Simulation summary

Mo(N(CH3)2)4 adsorbed on Mo/Si-terminated tetragonal MoSi2(110)
functional: rev-vdW-DF2
shortest Mo–Si bond length between adsorbate and surface: 2.54 angstrom
nearest-neighbour distance from adsorbate Mo to surface Mo: 3.09 angstrom
shortest N–Mo bond length between adsorbate and surface: 2.23 angstrom
shortest H–Mo bond length between adsorbate and surface: 2.05 angstrom
longest Mo-N bond length in the adsorbate: 2.29 angstrom
longest C-N bond length in the adsorbate: 1.47 angstrom